With r2SCAN, we obtain for BaRh2Cu (space group R-3m) a bulk modulus K of 82 GPa.
Calculations on Rb4PbNp3O12 (space group Im-3m) with HSE06 yield a theoretical band gap of 3.09 eV.
Calculations on Pd6InO8 (space group Fm-3m) with r2SCAN yield a reflectivity (450 nm) of 30 %, a reflectivity (550 nm) of 34 %, a reflectivity (633 nm) of 31 % and a reflectivity (650 nm) of 30 %.
Calculations on Mn3OF5 (space group C2/m) with HSE06 yield a maximum magnitude of the atomic-sphere moment μ(Mn) of 4.20 μB.
With r2SCAN+rVV10, we obtain for C12H19Ga (space group P-1) a C11 of 16.4 GPa, a C12 of 6.2 GPa, a C13 of 7.6 GPa, a C22 of 18.0 GPa, a C23 of 5.8 GPa and a C33 of 21.0 GPa.
With r2SCAN, we obtain for Th2Pd2In (space group P4/mbm) (remark: metallic, and in good metals electrons carry most of the heat) a B/G ratio of 3.16, a longitudinal sound velocity of 3.74 km/s, a S-wave velocity V_S of 1.76 km/s, an average speed of sound of 1.98 km/s, a characteristic Debye temperature Θ of 205 K and a theoretical minimum κ_L of 0.49 W/m·K.
With r2SCAN, we obtain for LaAuGa4 (space group P21/m) a reflectivity (450 nm) of 61 %, a reflectivity (550 nm) of 65 %, a reflectivity (633 nm) of 66 % and a reflectivity (650 nm) of 66 %.
With r2SCAN, we obtain for RbCoNp2S4 (space group Cmcm) a theoretical band gap of 0.00 eV.
With r2SCAN+U, we obtain for LaCu3Rh4O12 (space group Im-3) an ε_2 at 0.5 eV excluding the intraband (Drude) term of 17, an ε_2 at 0.75 eV excluding the intraband (Drude) term of 8.9, an ε_2 at 1 eV excluding the intraband (Drude) term of 3.7, an ε_2 at 1.25 eV excluding the intraband (Drude) term of 1.9, an ε_2 at 1.5 eV excluding the intraband (Drude) term of 1.0 and an ε_2 at 2 eV excluding the intraband (Drude) term of 7.6.
Calculations on RbPdAlF6 (space group Pnma) with r2SCAN yield a modulus of the aluminum nuclear quadrupole coupling e²Qq/h of 4.10 MHz and a highest nuclear quadrupole resonance frequency of aluminum of 1.22 MHz.
Calculations on Rb2NbCl6 (space group I4/mmm) with r2SCAN+rVV10 shifted to the HSE06 gap yield a theoretical E_onset − E_g of 0.23 eV, an optical absorption edge at 10 μm⁻¹ (direct transitions only) of 3.09 eV, a direct optical absorption coefficient α at λ = 589 nm of 0.11 per μm and an ideal solar cell efficiency for a 0.5 μm thick absorber with direct absorption only of 5.0 %.
With r2SCAN, we obtain for Ti3FeIr2Ga2Al (space group Amm2) a saturation magnetisation μ_0M_s of 0.16 T and a spin polarization at the Fermi level of -7 %.
With r2SCAN+rVV10, we obtain for Ca6As2PS (space group P21/c) a magnetization M of 0.10 μ_B/atom.
Calculations on Hf2AlGe (space group P21/m) with r2SCAN yield a mean atomic volume of 18.5 Å³/atom.
With r2SCAN, we obtain for V3Ir2Pt (space group P4/mmm) a ΔH_f of -0.58 eV per atom.
Calculations on Cr2Pd9Cu (space group P4/mmm) with r2SCAN + spin-orbit coupling yield a MAE density of -0.35 MJ/m³ and a MAE of -0.19 meV per magnetic atom.